Compound, Symmetry, System, Method, Maximum power factor per unit relaxation time (PF/τ) at 300 K [×10¹⁰ W/(m K² s)], Maximum power factor per unit relaxation time (PF/τ) at 600 K [×10¹⁰ W/(m K² s)], Maximum power factor per unit relaxation time (PF/τ) at 900 K [×10¹⁰ W/(m K² s)]
sodium tetrafluoroaurate, No. 140, conduction electrons, r2SCAN with spin–orbit coupling, 24, 34, 33
gallium monoxide, No. 92, conduction electrons, r2SCAN with spin–orbit coupling, 17, 41, 56